Simulation summary

* gamma-titanium aluminide(110) slab, 5.9 Å thick: GGA-PBEsol surface energy 1.88 J/m^2
* L10-ordered MnGa(110) slab, 7.7 Å thick: PET-OMat-S (machine-learned potential) surface energy 1.29 J/m^2
* B1 lead sulphide(110) slab, 4.2 Å thick: PET-MAD-S 1.6 (machine-learned potential) surface energy 0.22 J/m^2
* Ni2GaAs(010) slab (#26), 17.0 Å thick: PET-OMat-S (machine-learned potential) surface energy 1.27 J/m^2
* millerite (nickel monosulfide), (11-20) surface, 9.4 Å thick: GGA-PBEsol surface energy 0.83 J/m^2
* TiAs (P63/mmc), (11-20) surface, 7.3 Å film: PET-OMat-S (machine-learned potential) surface energy 1.26 J/m^2
* Zn2SeTe (P3m1), (11-20) surface, 8.3 Å film: PBEsol+U (remark: doubtful: it includes the strain energy of another functional's geometry) surface energy 0.30 J/m^2
* MoRu (P-6m2), (11-20) surface, 4.1 Å film: GGA-PBEsol surface energy 2.99 J/m^2
* germanium diselenide(100) slab (#43), 9.8 Å thick: revTPSS (remark: doubtful: it includes the strain energy of another functional's geometry) surface energy 0.27 J/m^2
* CoNiGe2(010) slab (#26), 17.9 Å thick: MACE-MPA-0 (machine-learned potential) surface energy 1.83 J/m^2
* AgCuIn4(100) slab (#97), 13.5 Å thick: GGA-PBEsol surface energy 0.70 J/m^2
* Cs5RbCl6(10-10) slab (#164), 12.6 Å thick: r2SCAN meta-GGA (remark: doubtful: it includes the strain energy of another functional's geometry) surface energy 0.31 J/m^2
* TiGeSi(001) slab (#15), 6.5 Å thick: vdW-DF2 (remark: doubtful: it includes the strain energy of another functional's geometry) surface energy 1.16 J/m^2
* Al5NP4(100) slab (#44), 3.7 Å thick: PET-OMat-S+D3(BJ) (machine-learned potential) surface energy 0.90 J/m^2
* Fe5Co2Ni3 (P2/m), (110) surface, 6.4 Å film: GGA-PBEsol surface energy 2.86 J/m^2
* ordered Zr0.25Ti0.75O2(100) slab (#65), 9.9 Å thick: rigid-ion Morse (force field) surface energy 1.82 J/m^2